[DFT-PBEsol] ZnRuPt3 (space group P2/m, no. 10), 1 + 1 superlattice: formation energy from the elements = -0.03 eV per atom
[MACE-MPA-0 (machine-learned potential)] YLu (space group P-6m2), 1 + 1 superlattice: formation energy from the elements = 0.01 eV per atom
[DFT-r2SCAN] Ca2Al4SnGe (space group Cmmm, no. 65): formation energy from the elements = -0.16 eV per atom
[DFT-r2SCAN] Hf2NiCu3Ga2 (space group P3m1, no. 156): formation energy from the elements = -0.40 eV per atom
[PET-OMat-S (machine-learned potential)] rock salt manganese(II) selenide (remark: not the ground state): formation energy from the elements = -0.37 eV per atom [measured: formation enthalpy = -154.9 kJ/mol]
[DFT-r2SCAN] Ba4CuAuAs2 (space group P4/nmm), 2 + 2 superlattice: formation energy from the elements = -0.93 eV per atom
[SevenNet-l3i5 (machine-learned potential)] PbFCl-type lanthanum fluoride sulfide: formation energy from the elements = -3.14 eV per atom
[DFT-r2SCAN] Ta2Pd5Ir5 (space group P2/m), 1 + 1 superlattice: formation energy from the elements = -0.27 eV per atom